First-principles data

In7Te10 (R32) was studied in HSE06 hybrid DFT, where its theoretical band gap equals 1.76 eV.